Calculated properties

Compound	Case	Functional	Remark	Result
breaking of the Ga-N bond in a cluster model of GaN, GaCl$_{2}$(H$_{2}$O)-NH$_{2}$, on reaction with HF in the aqueous phase	3 added explicit waters, c(etchant) = 1 mol/L, via initial addition of the new group to the metal	ωB97M-V/C-PCM//B3LYP-D4	this method missed its lab check; includes the metal's uptake of water; the metal may hold too few waters	Gibbs free energy of the intermediate (bond intact, new non-water ligand on the metal) relative to the separated reactants at 25 °C -11.1 kJ mol⁻¹; ΔG(TS2, Ga–N cleavage + H transfer) vs. separated reactants at 25 °C 36.5 kJ mol⁻¹
acidic Ga–Sb hydrolysis (cluster: GaCl$_{2}$(H$_{2}$O)-SbH$_{2}$, model for: GaSb, etchant: aq. H$_{3}$O⁺)	hydrolysis reaction, 3 additional explicit waters, etchant concentration 1 mol/L	r2SCAN-D4/SMD//B3LYP-D4	this method missed its lab check; includes the metal's uptake of water; the metal may hold too few waters	G(intermediate) − G(separated reactants) at 25 °C (bond intact, no new metal-bound group other than water) 49.6 kJ mol⁻¹
the aqueous cleavage of the Hf-N bond of Hf(OH)3-NHHf(OH)3 (a cluster model of the oxidised surface of a nitride of Hf) by HF	3 further explicit waters, etchant at 1 mol/L, a path on which the metal first binds the new group	r2SCAN-D4/SMD//B3LYP-D4	this method missed its lab check; includes the metal's uptake of water; the metal may hold too few waters; forms with a further bridge, which can be much lower, were left out	Gibbs free energy of the intermediate (bond intact, new non-water ligand on the metal) relative to the separated reactants at 25 °C -207.2 kJ mol⁻¹
wet HF + HCl etching of the Si–O bond in Si(OH)$_{2}$–O of the cyclic strained-SiO$_{2}$ model Si(OH)$_{2}$O(SiH$_{2}$O), aqueous	1 M pre-complexed etchant, +3 explicit H2O, associative route	ωB97M-V/SMD//B3LYP-D4	this method missed its lab check; a structure keeps a stray imaginary mode	ΔG(INT) vs. separated reactants (adduct, 25 °C) -20.2 kJ mol⁻¹
the aqueous cleavage of the Y-O bond of YCl2(H2O)-OY(OH)2(H2O) (a cluster model of Y2O3) by F⁻	3 further explicit waters, etchant at 1 mol/L, a path on which the metal first binds the new group	ωB97M-V/SMD//B3LYP-D4	this method missed its lab check; includes the metal's uptake of water; the metal may hold too few waters; forms with a further bridge, which can be much lower, were left out	Gibbs free energy of the intermediate (bond intact, new non-water ligand on the metal) relative to the separated reactants at 25 °C -119.8 kJ mol⁻¹; ΔG(TS2, Y–O cleavage + H transfer) vs. separated reactants at 25 °C -65.8 kJ mol⁻¹; ΔG(separated reactants → product complex) at 25 °C -77.3 kJ mol⁻¹
the aqueous cleavage of the In-O bond of In(OH)2(H2O)-OSn(OH)3 (a cluster model of an oxide of In, Ga, Zn or Sn, such as IGZO or ITO) by F⁻	3 further explicit waters, etchant at 1 mol/L, a path on which the metal first binds the new group	LC-ωPBE-D3(BJ)/SMD//B3LYP-D4	this method missed its lab check; includes the metal's uptake of water; the metal may hold too few waters; forms with a further bridge, which can be much lower, were left out	Gibbs free energy of the intermediate (bond intact, new non-water ligand on the metal) relative to the separated reactants at 25 °C -93.4 kJ mol⁻¹
aqueous cleavage of the Si-Br bond of Si(SiH3)3-Br (a cluster model of silicon after a halogen's etch) by HO2⁻ (keeping its O-O bond)	associative attack at 1 molar etchant, with 3 more water molecules included explicitly	ωB97M-V/C-PCM//B3LYP-D4	this method missed its lab check	ΔG(INT) vs. separated reactants (adduct, 25 °C) -81.3 kJ mol⁻¹